Simulation summary

PBEsol predicts that Al2 Au3 Ga1 Se6 [Cm] has a density of 6.604 g/cm³, a mean distance to the nearest neighbour of 2.439 Å, a lattice constant a of 7.266 Å, a lattice constant b of 12.63 Å, a lattice constant c of 6.960 Å and a β of the conventional cell of 110.7 °. PBE+D3(BJ) gives S8 Sn1 Ta1 W2 [Pmm2] a density of 6.707 g/cm³, a mean distance to the nearest neighbour of 2.437 Å, a lattice constant a of 3.281 Å, a lattice constant b of 11.86 Å, a lattice constant c of 5.877 Å and a mean distance from the Sn site to its 6 nearest neighbours of 2.580 Å. r2SCAN predicts that Ba2 O6 Ti1 Zr1 [P4/mmm] (relaxed from a Pmm2 structure) has a density of 6.130 g/cm³, a mean distance to the nearest neighbour of 2.187 Å, a lattice constant a of 5.784 Å, a lattice constant c of 4.127 Å and a shortest distance from Ti to another atom of 1.980 Å. PBEsol predicts that Al4Sb3Bi [Cm] has a density of 4.730 g/cm³, a mean distance to the nearest neighbour of 2.678 Å, a lattice constant a of 14.42 Å, a lattice constant b of 8.757 Å, a lattice constant c of 10.46 Å and a β of the conventional cell of 133.5 °. PBE predicts that cubic perovskite strontium ferrate(IV) (ferromagnetic (111) planes stacked antiferromagnetically) has a density of 5.518 g/cm³ and a mean distance to the nearest neighbour of 2.091 Å. In the lab, SrFeO3 (perovskite, Pm-3m) shows a density of 5.488 g/cm³ (from unit-cell volume). PBE gives Co1 Ni2 Pt1 [R3m] a density of 12.42 g/cm³, a mean distance to the nearest neighbour of 2.511 Å, a lattice constant a of 2.623 Å, a lattice constant c of 24.99 Å and a mean distance from the Co site to its 12 nearest neighbours of 2.594 Å. PBEsol gives B1 holmium arsenide (under biaxial strain of -3% in the (110) plane) (remark: not the ground state) a density of 8.842 g/cm³, a mean distance to the nearest neighbour of 2.777 Å, a shortest distance from Ho to its first shell of neighbours of 2.777 Å and a longest distance from Ho to its first shell of neighbours of 2.850 Å. PBE predicts that Au3 In2 Sn2 [C2/m] has a density of 10.32 g/cm³, a mean distance to the nearest neighbour of 2.866 Å, a lattice constant a of 6.518 Å, a lattice constant b of 3.883 Å, a lattice constant c of 13.65 Å and a β of the conventional cell of 99.86 °.